DD-PBE0 on HSE06 geometries predicts that Hf-site Sr neighboring Hf-site Nb (Sr_Hf–Nb_Hf) in monoclinic hafnium(IV) oxide (charge 0, spin 1/2, about C1 symmetry) (remark: this charge is never the stable one) has a net spin on all the Hf atoms of -0.03 electrons, a net spin on all the Nb atoms of 0.00 electrons, a net spin on all the O atoms of 1.01 electrons and a net spin on all the Sr atoms of 0.02 electrons.

PBEsol on HSE06 geometries gives an O-site vacancy neighboring Hf-site La (V_O–La_Hf) in hafnium zirconate [Pc] (polar orthorhombic phase, Hf and Zr in alternate (001) planes, charge 0, spin 1/2, on the O site with 2 Hf and 1 Zr at a mean 2.11 Å, about C1 symmetry) a net spin on all the Hf atoms of 0.16 electrons, a net spin on all the La atoms of 0.19 electrons, a net spin on all the O atoms of 0.32 electrons and a net spin on all the Zr atoms of 0.34 electrons.

HSE gives Na at an interstitial site neighboring Si-site Hf (Na_i–Hf_Si) in quartz (silicon(IV) oxide) [P3221] (charge 0, spin 1/2, about C1 symmetry) (remark: this charge is never the stable one) a net spin on all the Hf atoms of 0.58 electrons, a net spin on all the Na atoms of 0.01 electrons, a net spin on all the O atoms of 0.38 electrons and a net spin on all the Si atoms of 0.03 electrons.